Computed values

compound & case & functional & remark & result \\
\hline
the reaction OH* → H* + O* on Ir(211) & - & r²SCAN+rVV10//rev-vdW-DF2 & not checked against measurements & ΔE of reaction with adsorbates at infinite separation -0.32 eV \\
the reaction Ta(N(CH3)2)(NH2)* → Ta(N(CH3)2)* + NH2* on N-terminated ε-TaN(10-11) & - & RPBE//rev-vdW-DF2 & this method puts whole depositions too far uphill & ΔE of reaction with adsorbates at infinite separation -0.40 eV \\
the reaction SiHF3* → SiF3* + H* on Rh(211) & - & RPBE//rev-vdW-DF2 & not checked against measurements & ΔE of reaction with adsorbates at infinite separation -1.13 eV \\
reaction cyclo[C(CH2CH3)(SiH3)CHCHCHCH]* → cyclo[C(CH2CH3)(SiH2)CHCHCHCH]* + H* on Ni/Si-terminated NiSi(010) (axes b < a < c) & - & rev-vdW-DF2 & not checked against measurements & ΔE of reaction with adsorbates at infinite separation -0.48 eV \\
SiOₓ (amorphous, x = 1.5, cell formula Si$_{44}$O$_{66}$) & reaction Si-Si + HF → Si-F + H-Si of one molecule with one Si-Si bond, lowest of all such bonds tested & rev-vdW-DF2 on r²SCAN+rVV10 geometries & the same calculation in r2SCAN+rVV10 missed its lab check on reaction energies; the glass is a bond-switching model & reaction energy ΔE referenced to the isolated molecule and the bare glass, negative if favorable -1.65 eV \\
decomposition of adsorbed Al(acac)(CH$_{3}$CH(CH$_{2}$)CH$_{3}$)2 to adsorbed Al(acac)(CH$_{3}$CH(CH$_{2}$)CH$_{3}$) and adsorbed CH$_{3}$CH(CH$_{2}$)CH$_{3}$ on the Al/Rh-terminated (110) surface of RhAl & acac: acetylacetonate & r²SCAN+rVV10//rev-vdW-DF2 & this method puts whole depositions too far uphill & ΔE of reaction with adsorbates at infinite separation -0.52 eV \\
elementary step cyclo[C(CH$_{2}$)CHCHCHCH]* + O* -> cyclo[C(CH)CHCHCHCH]* + OH* on the Ru(0001) surface & - & r²SCAN+rVV10//rev-vdW-DF2 & not checked against measurements & ΔE of reaction with adsorbates at infinite separation 0.90 eV \\
Ti(0001) with 3.4×10¹⁴ F/cm² on its terrace & etch step *TiF3 + *F → TiF4(g) (the Ti is an adatom, and takes F from the terrace), lateral cell area of 1.19 nm² & RPBE//r²SCAN+rVV10 & not checked against measurements; its electronic state is in doubt; r2SCAN+rVV10's magnetism here may be an artefact & net reaction energy after product desorption 2.69 eV; surface reaction energy before product desorption 0.31 eV; desorption energy (E$_{des}$) of the gas-phase product 2.38 eV \\
CH$_{3}$Cl(a) → CH$_{3}$(a) + Cl(a) on the W(110) facet & - & r²SCAN+rVV10//rev-vdW-DF2 & not checked against measurements & ΔE of reaction with adsorbates at infinite separation -2.76 eV \\
clean Si(001)-(2×1) & reaction PH3(g) → PH2* + H* (dissociative adsorption) at facing atoms of two dimer rows (bare Si and bare Si), 2.36 nm² slab cell & rev-vdW-DF2//r²SCAN+rVV10 & not checked against measurements; a state with two lone dangling bonds may have a lower, spin-polarized form & reaction energy with the separated reactants as the zero of energy, to the product -1.75 eV \\
a-Si$_{2}$N$_{2}$O (NH$_{2}$: 1.7 nm⁻², OH: 3.4 nm⁻², NH: 3.4 nm⁻²) & reaction N-H* + GeH4 → N-GeH3* + H2, lateral cell area: 1.18 nm² & r²SCAN+rVV10 & not checked against measurements; its edge-sharing tetrahedra may be unusually reactive; one patch of a glass that a learned potential made; the slab has a lower form & energy of the adsorbed products relative to the separated reactants 0.00 eV; energy of the separated products relative to the separated reactants 0.06 eV; product desorption energy 0.07 eV \\
amorphous Si3N4 with 4.3 NH2 and 4.3 NH per nm² & reaction [C6H4N3]* + Ru(tmm)(CO)3 → [C6H4N3]Ru(tmm)(CO)2* + CO (Ru(tmm)(CO)3 = tricarbonyl(trimethylenemethane)ruthenium) at a full inhibitor layer of benzotriazole (bound by benzotriazole + NH2* → C6H4N3* + NH3; 3.4 per nm²), less one molecule per cell,, 1.16 nm² cell & optB88-vdW//r²SCAN+rVV10 & not checked against measurements; its edge-sharing tetrahedra may be unusually reactive; one patch of a glass that a learned potential made; the slab has a lower form & energy of the adsorbed products relative to the separated reactants 0.42 eV; energy of the separated products relative to the separated reactants 0.43 eV \\
the reaction CCCC(CF2)O* → CCCC(CF)O* + F* on Al-terminated θ-CuAl2(001) & - & RPBE//rev-vdW-DF2 & not checked against measurements; the surface itself rearranges & ΔE of reaction with adsorbates at infinite separation -1.46 eV \\
a-SiO$_{2}$ with an OH site density of 4.1 sites/nm² & reaction [C6H4N3]* + Mo(CO)6 → [C6H4N3]Mo(CO)5* + CO at a full inhibitor layer of benzotriazole (bound by benzotriazole + OH* → C6H4N3* + H2O; 2.1 per nm²), lateral cell area: 1.45 nm² & optB88-vdW//r²SCAN+rVV10 & not checked against measurements; one patch of a glass that a learned potential made; the slab has a lower form & energy of the adsorbed products relative to the separated reactants -0.31 eV; energy of the separated products relative to the separated reactants -0.07 eV \\
reaction between adsorbed NH$_{3}$ and adsorbed Br giving adsorbed NH$_{2}$ and adsorbed HBr on Si-terminated C49-TiSi$_{2}$(021) (indexed with a < c < b) & - & r²SCAN+rVV10//rev-vdW-DF2 & not checked against measurements & ΔE of reaction with adsorbates at infinite separation 0.74 eV \\
MoOI(a) → MoO(a) + I(a) on the Mo(111) facet & - & optB88-vdW//rev-vdW-DF2 & this method puts whole depositions too far uphill & ΔE of reaction with adsorbates at infinite separation -0.09 eV \\
Ge(111), with one Cl on each top Ge atom & etch step (*Ge)2GeCl2 → the surface without it + GeCl2(g) (GeCl2 leaving; once the site has reacted with 1 HCl), 1.25 nm² cell & r²SCAN+rVV10 & this method missed its lab check on desorption; includes the strain of a crowded layer & net reaction energy after product desorption 1.30 eV; desorption energy (E$_{des}$) of the gas-phase product 0.52 eV \\
the reaction cyclo[CH(SiCl3)CHCHCHCH]* → cyclo[CH(SiCl2)CHCHCHCH]* + Cl* on Ni-terminated δ-Ni2Si(100) (axes b < a < c) & - & r²SCAN+rVV10//rev-vdW-DF2 & not checked against measurements & ΔE of reaction with adsorbates at infinite separation -1.31 eV \\
dissociation of MoOCl$_{4}$* into MoOCl$_{3}$* and Cl* on Si-terminated hexagonal MoSi$_{2}$(10$\bar{1}$1) & - & RPBE//rev-vdW-DF2 & this method puts whole depositions too far uphill & ΔE of reaction with adsorbates at infinite separation -0.74 eV \\
formation of cyclo[CCH$_{2}$CHCHCHCH$_{2}$CH$_{2}$CH]* and H* from cyclo[CCH$_{2}$CH$_{2}$CHCHCH$_{2}$CH$_{2}$CH]* on the Si termination of IrSi(011) (lattice constants b < a < c) & - & RPBE//rev-vdW-DF2 & not checked against measurements & ΔE of reaction with adsorbates at infinite separation -0.14 eV \\
reaction TiCpCl2* + AlH(CH3)2Cl* → TiHCpCl2* + Al(CH3)2Cl* on Al-terminated Al3Ti(110) & - & RPBE//rev-vdW-DF2 & this method puts whole depositions too far uphill; an adsorbate has partly split & ΔE of reaction with adsorbates at infinite separation 0.06 eV \\
(0001) surface of 4H-SiC with H adsorbed on the remaining sites & reaction Br* + H* → HBr(g) (recombinative desorption) at two neighbouring top atoms (Si-Br and Si-H), periodic cell with a 0.98 nm² cross section & rev-vdW-DF2//r²SCAN+rVV10 & not checked against measurements & ΔE$_{rxn}$ (to separated products) 4.11 eV \\
the reaction CHCHCHC* → CCHCHC* + H* on N/Ti-terminated TiN(100) & - & RPBE//rev-vdW-DF2 & not checked against measurements & ΔE of reaction with adsorbates at infinite separation 1.35 eV \\
reaction Co(Cp)* → Co(cyclo[CCHCHCHCH])* + H* on Co/Si-terminated CoSi(100) precovered with 13.7 Si per nm² & simulation cell of 1.17 nm² in the surface plane & optB88-vdW//rev-vdW-DF2 & this method puts whole depositions too far uphill; the surface itself rearranges; the layer rearranges into a higher form than its reference, and a lower one may exist & ΔE of reaction with adsorbates at infinite separation -0.34 eV \\